Calculated properties

Within LDA, Sr3Fe3Si2NbO14 [P321] (120° spin structure) is found to have a calculated minimum direct band gap of 1.006 eV.
Within PBEsol, Mg2HgS2Te [Cm] is found to have a calculated minimum direct band gap of 1.004 eV.